| Formula | Symmetry | Theory | Remark | Result | experimental value |
|---|---|---|---|---|---|
| VMnSb2 | P-3m1, no. 164 | r²SCAN | the magnetic order is undecided | maximum local moment m_max 3.71 Bohr magnetons; magnitude of the spin polarisation P at the Fermi energy 4 % | - |
| NbSeI3 | C2/c, no. 15 | r²SCAN+D4 | - | V/N 34.7 Å³/atom | - |
| VOF3 (vanadium oxytrifluoride) | P21/c, no. 14 | r²SCAN+rVV10 | - | crystallographic density Dx 3.25 g/cm3; decomposition energy ΔEd (compound minus competing phases) -48 meV atom⁻¹; cohesive energy Ec 4.98 eV atom⁻¹ | VOF3 (phase not stated): density = 2.459 g/cm³ (293 K, pycnometry) |
| olivine Fe2SiSe4 | - | r²SCAN+rVV10 | - | net magnetic moment μ 0.00 μB/atom | - |